| compound | symmetry | system | theory | volume [Å³ per atom] |
|---|---|---|---|---|
| monoclinic ordered Ta₀.₅Nb₀.₅N | Cm, monoclinic | [001] axis strained uniaxially by +1.2% | PET-OMAD-S (machine-learned potential) | 11.3 |
| tetragonal PbSnSeTe | P4/mmm, tetragonal | 4 GPa | PBE | 29.8 |